Fe2PtNi5 (Pmm2) | DFT-PBEsol | cell parameter a: 3.570 Å | b: 3.570 Å | lattice constant c: 14.16 Å | mass density: 11.04 g cm⁻³ | mean nearest-neighbour distance: 2.475 Å | shortest Ni–neighbor distance in the first coordination shell: 2.453 Å
cubic ordered Al<sub>0.75</sub>In<sub>0.25</sub>N (Pm-3m) | DFT (LDA) | m<sub>e</sub>*: 0.35 mₑ
TmEuAu8B2 (P6/mmm) | PBE+U | cell parameter a: 5.842 Å | lattice constant c: 7.573 Å
monoclinic MoCr<sub>3</sub>O<sub>8</sub> (P2/m) | PET-OMat-S (machine-learned potential) | atomic volume: 11 Å3/atom